Simulation summary

monoclinic O$_{2}$SSb$_{2}$ (space group C2/c) by DFT-PBEsol → mean distance between the antimony site and the 3 closest atoms 2.164 Å
monoclinic AlSbSe$_{3}$ (space group C2/m) by rVV10 → mean distance between the antimony site and the 3 closest atoms 2.646 Å